{"formula": "SSe2Y4Zn", "sg": "P2/m, monoclinic", "xc": "DFT-r2SCAN", "colour CIELAB (L*)": 68, "colour CIELAB (a*)": 1, "colour CIELAB (b*)": 10, "colour CIELAB (C*)": 10}
{"formula": "PSc4Te3", "sg": "Cmmm, orthorhombic", "xc": "DFT-r2SCAN", "states at Fermi level with spin-orbit coupling [per eV per atom]": 0.49}